Sr3W2O9 (No. 15) by HSE06 hybrid DFT → computed direct gap E_g^dir 4.32 eV
Sc4TeS5 (No. 5) by r2SCANh → computed direct gap E_g^dir 2.12 eV, volumetric mass density 3.44 g/cc, decomposition energy ΔE_d (compound minus competing phases) 80 meV atom⁻¹
NaOH·H2O (No. 14) by r2SCAN meta-GGA → computed direct gap E_g^dir 4.72 eV
LaV3O9 (No. 11) by HSE06 hybrid DFT → computed direct gap E_g^dir 4.38 eV, volumetric mass density 4.16 g/cc, decomposition energy ΔE_d (compound minus competing phases) 23 meV atom⁻¹
MgCdSi2P4 (Pc) by HSE06 hybrid DFT → computed direct gap E_g^dir 2.53 eV, bandgap calculated with spin–orbit coupling (SOC) 2.46 eV
BiF3 (bismuth(III) fluoride) (No. 62) by HSE06 hybrid DFT → computed direct gap E_g^dir 6.29 eV
KAgGaAlO4 (No. 7) by r2SCAN meta-GGA → computed direct gap E_g^dir 2.44 eV, bandgap calculated with spin–orbit coupling (SOC) 2.03 eV
AuAlO2 (R-3m) by HSE06 hybrid DFT → computed direct gap E_g^dir 2.71 eV, bandgap calculated with spin–orbit coupling (SOC) 1.67 eV
HgZn3S4 (P-43m) by HSE06 hybrid DFT → computed direct gap E_g^dir 2.44 eV
NiRe2O8 (nickel(II) perrhenate) (No. 164) by r2SCAN+U → computed direct gap E_g^dir 4.27 eV
CaH2 (calcium dihydride) (No. 164) by HSE06+D3 → computed direct gap E_g^dir 2.91 eV, volumetric mass density 1.65 g/cc, decomposition energy ΔE_d (compound minus competing phases) 244 meV atom⁻¹ [experiment: CaH2 (orthorhombic, Pnma): density 1.9 g/cm³ (calculated from unit cell)]
InCl (indium monochloride) (No. 63) by r2SCAN meta-GGA → computed direct gap E_g^dir 1.54 eV
SnSiO2F4 (No. 67) by HSE06 hybrid DFT → computed direct gap E_g^dir 5.41 eV, bandgap calculated with spin–orbit coupling (SOC) 5.42 eV
Y2WO6 (P212121) by HSE06 hybrid DFT → computed direct gap E_g^dir 5.10 eV, volumetric mass density 6.52 g/cc, decomposition energy ΔE_d (compound minus competing phases) 8 meV atom⁻¹ [experiment: Y2WO6 (P21/m): density 6630 kg/m³, or 6.63 g/cm³]
ZnSc2O4 (No. 227) by HSE06 hybrid DFT → computed direct gap E_g^dir 4.89 eV, volumetric mass density 4.37 g/cc, decomposition energy ΔE_d (compound minus competing phases) 35 meV atom⁻¹
ZnBeSiO4 (No. 82) by HSE06 hybrid DFT → computed direct gap E_g^dir 6.42 eV
InBrF2 (I41/amd) by HSE06 hybrid DFT → computed direct gap E_g^dir 4.26 eV
Li2AgGaSiS5 (No. 4) by HSE06 hybrid DFT → computed direct gap E_g^dir 3.53 eV, volumetric mass density 3.10 g/cc
NbSbO5 (No. 2) by HSE06 hybrid DFT → computed direct gap E_g^dir 4.27 eV, bandgap calculated with spin–orbit coupling (SOC) 4.13 eV
Bi2Si4O11 (No. 13) by HSE06 hybrid DFT → computed direct gap E_g^dir 5.28 eV
LiTaIrIn (F-43m) by r2SCAN meta-GGA → computed direct gap E_g^dir 1.63 eV
K2HfSi3O9 (P63/m) by HSE06 hybrid DFT → computed direct gap E_g^dir 6.78 eV, volumetric mass density 3.77 g/cc, decomposition energy ΔE_d (compound minus competing phases) -15 meV atom⁻¹
KBiTeS (No. 216) by HSE06 hybrid DFT → computed direct gap E_g^dir 2.02 eV, bandgap calculated with spin–orbit coupling (SOC) 1.08 eV
CsAgHfTe3 (No. 63) by r2SCAN+rVV10 → computed direct gap E_g^dir 0.06 eV